HfSe₂IBr (space group C2, No. 5) was studied in BEEF-vdW, where its hole mass (harmonic mean over directions) equals 2.459 m_e and its energy of mixing from HfSe2I2 and HfSe2Br2 in the C2/m structure equals 8.251 meV/atom.

LaCoSb2 (space group P4/nmm) was studied in GGA-PBEsol, where its magnetic moment equals 0.20 μB/atom.

ordered Zn₀.₅Hg₀.₅Se₀.₅Te₀.₅ (space group P3m1, No. 156) (-3% (001) biaxial strain) was studied in Stillinger-Weber (force field), where its volume equals 27.0 Å³/atom.

Be₃CdS₂Te₂ (space group Pm, No. 6) was studied in HSE, where its mean distance from the Be site to its 4 nearest neighbours equals 2.330 Å.

ordered WTiTe₂.₅Se₁.₅ (space group Pm, No. 6) was studied in optB88-vdW, where its density of states within about 0.4 eV of the Fermi level equals 0.433 states/eV per atom.

Within r²SCAN, Mg6SeS5 (space group P-62m) is found to have a mean electronic relative permittivity of 5.074, a long-wavelength refractive index (mean over directions) of 2.252 and a birefringence (extraordinary less ordinary index) of 0.002.

SrBaRbO₆Br (space group R3m, No. 160) was studied in r²SCAN+D3(BJ), where its static dielectric constant equals 9.5.

MgLa₂Ca (space group P4mm, No. 99) was studied in WC, where its density of states within about 0.2 eV of the Fermi level equals 1.251 states/eV per atom and its mean Fermi velocity equals 2.722 10⁵ m/s.

CaRbH₂F (space group P4/mmm, No. 123) was studied in GGA-PBEsol, where its bulk modulus equals 32 GPa.

Within GGA-PBEsol, Si₆GeC₅ (space group P31m, No. 157) is found to have a volume of 11.7 Å³/atom.

Ga₂MgSe₄ (space group Fd3̄m, No. 227) (cell parameters taken from MgSc₂Se₄) was studied in GGA-PBEsol (remark: without LO-TO splitting), where its highest zone-center phonon equals 246 cm-1.

Within HSE06+D3, CaN₂Cl₂ (space group C2/m, No. 12) (+1.6% (001) biaxial strain) is found to have a lowest optical phonon at the zone centre (negative if imaginary) of 30.41 cm⁻¹.

AgPt₃Mo₄ (space group Cmm2, No. 35) was studied in sX-LDA, where its density of states within about 0.2 eV of the Fermi level equals 0.562 states/eV per atom.

MgBe4S2Se3 (space group Imm2) was studied in PET-MAD-S 1.6 (machine-learned potential) (remark: without LO-TO splitting), where its highest zone-center phonon equals 601 cm-1.

Zn₃CuIr₂ (space group Cmmm, No. 65) was studied in SCAN (remark: doubtful: it includes the strain energy of another functional's geometry), where its formation energy equals -0.16 eV/atom.

Within r²SCAN+D3(BJ), Sc2SiGeSe6 (space group R3) (-1.5% biaxial strain in the (0001) plane) is found to have an energy relative to the unstrained cell of 4.302 meV/atom and a mean in-plane stress, positive in tension of -1.922 GPa.

Within HISS, HfMoGe (space group Pnma) (+0.5% biaxial strain in the (010) plane) is found to have a calculated band gap of 0.00 eV.

ordered In₀.₈Ga₀.₂P₀.₂As₀.₈ (space group Imm2, No. 44) (under uniaxial strain of -0.8% in the [010] direction) was studied in r²SCAN+SOC, where its calculated smallest direct gap equals 0.230 eV.

Mg2Cd2S3Te (space group R3m) was studied in AM05, where its calculated band gap equals 0.61 eV.

γ′-Co₄N (under uniaxial strain of +2% in the [111] direction) was studied in r²SCAN, where its volume equals 10.2 Å³/atom.

Within GW (G₀W₀@HSE06), LiNbO3-type TiMgO₃ is found to have a calculated smallest direct gap of 6.168 eV. When TiMgO3 (geikielite, R-3) is measured, the band gap is 3.7 eV.

ordered Cd₀.₅Zn₀.₅In₂O₄ (space group R3m, No. 160) was studied in r²SCAN, where its volume equals 13.3 Å³/atom.

Within HSE, BaGaSiF (space group P4/nmm) (remark: doubtful) is found to have a density of states within about 0.2 eV of the Fermi level of 0.082 states/eV per atom.

ZnCaSr₂ (space group P4mm, No. 99) was studied in PBEsol+D3(BJ), where its density of states within about 0.2 eV of the Fermi level equals 0.945 states/eV per atom and its mean Fermi velocity equals 3.294 10⁵ m/s.

ordered MgSe₀.₂Te₀.₈ (space group I4̄m2, No. 119) was studied in PBEsol+SOC, where its volume equals 31.8 Å³/atom.

Cu₂SrSiS₄ (space group I4̄2m, No. 121) was studied in HSE, where its calculated band gap equals 2.56 eV. In experiments on Cu2SrSiS4 (trigonal), the band gap is 3.04 eV.

In₂Ni (space group I4/mcm, No. 140) was studied in HSE12s, where its density of states within about 0.4 eV of the Fermi level equals 0.349 states/eV per atom.

hexagonal LiO (space group P63/mmc) (-0.8% biaxial strain in the (0001) plane) was studied in PET-OMat-S (machine-learned potential), where its mean lattice thermal conductivity at 300 K equals 5.818 W/(m K), its lattice thermal conductivity across the c axis at 300 K equals 6.059 W/(m K), its lattice thermal conductivity along the c axis at 300 K equals 5.336 W/(m K) and its mean lattice thermal conductivity at 300 K with a single isotope of each element equals 5.874 W/(m K).

SrO₄Br₂ (space group Ccce, No. 68) was studied in MACE-MPA-0+D3(BJ) (machine-learned potential), where its volume equals 19.3 Å³/atom.

MgCaSe₂ (space group P4/mmm, No. 123) was studied in GGA-PBEsol (remark: without LO-TO splitting), where its highest zone-center phonon equals 236 cm-1.

ordered Ga₀.₇₅Al₀.₂₅P (space group P3m1, No. 156) was studied in HSE (remark: doubtful: it includes the strain energy of another functional's geometry), where its formation energy equals -0.56 eV/atom.

Within r²SCAN+rVV10, Nb₂CrCN₂ (space group Immm, No. 71) (+3% (010) biaxial strain) is found to have a density of states within about 0.4 eV of the Fermi level of 0.423 states/eV per atom, a largest spin moment on one atom of 2.506 μB, an energy relative to the unstrained cell of 30.46 meV/atom and a mean in-plane stress, positive in tension of 14.04 GPa.